Q: What does one-shot HSE06 on r2SCAN+rVV10 orbitals and geometries give for an isolated slab with 5 metal-atom layers built from bulk ferroelectric Pca21 HfO₂ in the (111) orientation (P ∥ c, F⁻(ads) on the P+ face and substitutional F_O on the P− face, 1 of each per 45 Å² cell) (remark: not checked against measurements; the k-mesh can miss a band edge)?
A: The ionization energy (IE) of the surface toward which the polarization points is 8.37 eV, the ionization potential (IP) of the negative polar face is 7.71 eV, the electron affinity (positive polarization face) is 2.45 eV, the depth of the conduction band minimum below the vacuum level of the negative polar face is 1.79 eV and the calculated band gap (counting any surface states) is 5.92 eV.

Task: estimate the HSE06 on r2SCAN+rVV10 geometries result for an isolated slab with 8 metal-atom layers built from bulk ferroelectric Pca21 Hf₀.₅Zr₀.₅O₂ in the (011) orientation (polar axis c, Hf and Zr in alternate planes, with 2 × (F⁻ added on the positive face and O replaced by F on the negative face) per 37 Å² cell, faces named by its polarization as cut) (remark: not checked against measurements; the film left that phase as it relaxed, and what it became depends on the search; the k-mesh can miss a band edge).
Answer: ionization energy (IE) of the surface toward which the polarization points 6.74 eV, ionization potential (IP) of the negative polar face 6.74 eV, electron affinity (positive polarization face) 1.51 eV, depth of the conduction band minimum below the vacuum level of the negative polar face 1.52 eV and calculated band gap (counting any surface states) 5.22 eV

Task: estimate the r2SCAN+rVV10 result for a vacuum-separated ZrO₂ (001) slab containing 6 cation planes and constructed from the nonpolar orthorhombic structure (space group Pbcn) (planes indexed using lattice constants 5.0, 5.6, 5.2 Å, after adsorption of 1 H₂O on each face of the 28 Å² cell) (remark: not checked against measurements; the Pbcn crystal isn't quite a minimum; it may have no barrier to the lower form; sensitive to the arrangement of H; only metastable; the k-mesh can miss a band edge).
Answer: ionization energy averaged over both surfaces 6.59 eV, EA (average of both surfaces) 2.19 eV and calculated band gap (counting any surface states) 4.40 eV